First-principles data

We ran DD-PBE0 on HSE06 geometries on a defect pair of substitutional vanadium on the Si site and a C monovacancy in 4H-silicon carbide (4H polytype, charge -2, spin 1/2, on the hexagonal site of C and the quasi-cubic site of Si, about Cs symmetry, nucleus: V with 3 C at 2.12 to 2.26 Å and 3 Si at 2.49 to 2.59 Å, part of the defect and with the most spin) (remark: not checked against measurements) and found that its quadrupole coupling constant e²qQ/h for ⁵¹V is 6.46 MHz. When the transition state of the gas-phase protolysis Co(EtCp)2 + HI → Co(EtCp)I + EtCpH (quartet path; EtCpH: 1-ethylcyclopentadiene) is calculated with ωB97X-D3(BJ), the unsigned imaginary frequency νi is 90 cm⁻¹, the Σq_Hirshfeld (atoms of reactant 1) is 0.02 e and the integrated spin density on the atoms of reactant 1 is 2.97. When a Cl atom (bonded to Si of the surface) of reacted BCl3 (split into CH3BCl2 (with CH3 from the slab, with no bond to the surface) and Cl (on Si)) on amorphous SiO2 with 2.1 OSiMe3 and 2.1 OH per nm² (coverage 0.69 per nm²) is calculated with r²SCAN+rVV10 (remark: one small patch, and a learned potential made the glass; the surface is metastable, as it has a lower form; other products may be lower), the d(Cl–Si_surf) is 2.08 Å and the vertical distance above the highest heavy atom of the adsorbate-free surface is 0.0 Å. We ran PBEsol on r²SCAN geometries on Re solute in NbAl3 (niobium trialuminide) in I4/mmm, No. 139 (rich limits set by the pure elements or spontaneous vacancies, ignoring other compounds) (remark: the same calculation in r2SCAN missed its lab check; this route is in doubt) and found that its activation energy for Al-vacancy-mediated diffusion at equilibrium under Nb-rich conditions, referenced to the most stable site is 2.74 eV and its Al-rich equilibrium activation enthalpy of diffusion via V_Al, with its most stable site as the zero of energy is 5.57 eV. We ran ωB97M-V/SMD//B3LYP-D4 on the second transition state in the aqueous cleavage of the Sc-O bond of ScCl2(H2O)-OSc(OH)2(H2O) (a cluster model of Sc2O3) by HCl (3 further explicit waters, etchant at 1 mol/L, its parts already together, a path on which the metal first binds the new group; at this point: Sc-O breaks) and found that its Wiberg bond index of the Sc–O bond to the leaving group is 0.07, its net atomic charge of the scandium centre from intrinsic atomic orbitals is 1.09 e and its leaving O atom charge (IAO) is -0.84 e. When the band of the symmetric Ru-C stretch of CH2 bonded to C and two Ru (mixed with the skeletal bend at CH2 bonded to C and two Ru; one mode per cell) at the reacting site after the step ZnEt2 → ZnEt* + Et* on Ru(0001), with a quarter layer of O in hcp hollows (2×2) (1.0 nm² cell) is calculated with r²SCAN+rVV10 (remark: the product may have lower forms), the average interatomic distance in the bonds that stretch is 2.198 Å, the k∥ (Cartesian, interatomic, along the bond) is 4.2 eV/Å² and the assigned motion's contribution to the vibrational band is 42 %. We ran r²SCAN on an O atom (bonded to 3 Ga; 3.97 Å from the defect) at an O vacancy (charge +2; the missing O was bonded to 1 In and 2 Zn; nearest metals Zn at 2.0 Å, In at 2.2 Å, Zn at 2.4 Å, Ga at 2.7 Å and Ga at 2.7 Å) in amorphous InGaZnO4 (remark: not checked against measurements; a learned potential made the glass; without the cell's charged background, about 0.2 eV higher per unit of positive charge; with the core hole its sign may differ) and found that its initial-state O 1s core-level binding energy shift relative to the O average in the defect-free film is 0.70 eV and its ΔEB(O 1s, initial state) with respect to the same site in the defect-free cell is -0.19 eV. When an O atom (bonded to 2 In, 1 Ga and 1 Zn at 2.02 to 2.37 Å) in amorphous multicomponent oxide with In, Ga and Zn cations in a mole ratio of 2:3:1 (defect-free, quenched sample 6) is calculated with LAK on r²SCAN geometries (remark: such values missed their lab check; a learned potential made the glass), the ¹⁷O quadrupole coupling C_Q (eQV_zz/h) is -0.50 MHz.